Compound & Space group & Case & Method & Calculated largest Eg near the Fermi energy [eV] & Calculated HOMO-LUMO gap [eV] \\
\hline
Li₂InAlSe₄ & I-42m, #121 & neutral antisite In on the Al sublattice, 40-atom host supercell & HSE06 & 2.555 & 2.555 \\
NaSc₇C₆ & P2₁, #4 & dopants on mutually distant sites & LDA & 0.262 & 0.000 \\